CdCu5As2S6Se2 [P1, No. 1], close pair
functional: r²SCAN
shortest distance between the two Cd atoms: 3.986 Å

Ta4CdRh11 [Ama2, No. 40], far pair
functional: r²SCAN
shortest distance between the two Cd atoms: 4.811 Å